| formula | system | theory | remark | log10 of the binding constant at 25 °C | standard Gibbs energy of reaction at 25 °C [kJ/mol] |
|---|---|---|---|---|---|
| [Mn(H2O)6]³⁺ + C2H4NO2⁻ ⇌ [Mn(C2H5NO2)(OH)(H2O)4]²⁺ + H2O in water | ligand, in any protonation state: glycinate | ωB97M-V/SMD//B3LYP-D4 with no outer waters | this method missed its lab check; the method's mean absolute error on like measurements is 9.3 log units | 29.9 | -170.5 |
| complex formation in water (SO4²⁻ + [Mo(H2O)6]³⁺ ⇌ [Mo(SO4)(H2O)5]⁺ + H2O) | ligand, in any protonation state: sulfate | ωB97M-V/SMD//B3LYP-D4 with no outer waters | this method missed its lab check; the method's mean absolute error on like measurements is 9.3 log units | 17.0 | -97.3 |